SiI3CH2CHCH2 adsorbate on PtSi(011) with Si termination, indexed with axes b < a < c by rev-vdW-DF2 → zero-point energy change on adsorption 0.03 eV, net Bader charge on the adsorbate -1.04 e, work function change on adsorption (one adsorbate per 1.58 nm²) -0.45 eV, highest harmonic wavenumber of the adsorbate 2984 cm-1
adsorbed CH3CH2CH3 on Al-terminated Al3Ti(110) by rev-vdW-DF2 → zero-point energy change on adsorption 0.01 eV, net Bader charge on the adsorbate -0.06 e, work function change on adsorption (one adsorbate per 1.4 nm²) -0.06 eV, highest harmonic wavenumber of the adsorbate 2996 cm-1
BH2OC(CH3)(CHC(CH3)(O)) on the (111) surface of molybdenum by rev-vdW-DF2 → zero-point energy change on adsorption -0.2 eV, net Bader charge on the adsorbate -1.74 e, work function change on adsorption (one adsorbate per 1.2 nm²) -0.41 eV, highest harmonic wavenumber of the adsorbate 3048 cm-1
Al(CH3CH(CH2)CH3)2Cp adsorbed on Al/Ir-terminated IrAl(110) by rev-vdW-DF2 → zero-point energy change on adsorption -0.01 eV, net Bader charge on the adsorbate 0.02 e, work function change on adsorption (one adsorbate per 1.79 nm²) -0.76 eV, highest harmonic wavenumber of the adsorbate 3079 cm-1